Simulation summary

* GaInZnTi in No. 47: r²SCAN imaginary dielectric function ε_2 (interband only) at 0.5 eV 13, imaginary dielectric function ε_2 (interband only) at 0.75 eV 13, imaginary dielectric function ε_2 (interband only) at 1 eV 14, imaginary dielectric function ε_2 (interband only) at 1.25 eV 15, imaginary dielectric function ε_2 (interband only) at 1.5 eV 19, imaginary dielectric function ε_2 (interband only) at 2 eV 27
* ZnAuLa in No. 62: r²SCAN optical dielectric constant (real part, 633 nm) -9.8, optical dielectric constant (imaginary part, 633 nm) 14
* IrAsO4 in I41md: r²SCAN 2p-projected electron count per O site in the occupied bands 4.8, occupied O 2p band centre relative to E_F -5.78 eV
* Sn2P3O10 in No. 11: r²SCAN density of states at the Fermi level 0.12 per eV per atom
* Mn4Rh2As3 in Amm2: r²SCAN cell volume per atom 15.2 A^3/atom
* LuLiRb2F6 in No. 225: r²SCAN E_hull 13 meV per atom, cohesion energy 4.86 eV atom⁻¹, crystal density 5.11 g/cm³
* Ga2IrZr2 in No. 128: r²SCAN imaginary dielectric function ε_2 (interband only) at 3 eV 17, imaginary dielectric function ε_2 (interband only) at 5 eV 10
* VSi2 in No. 139: r²SCAN orbital-resolved DOS at E_F for V 3d (eV⁻¹ per V atom) 0.84, orbital-resolved DOS at E_F for Si 3p (eV⁻¹ per Si atom) 0.11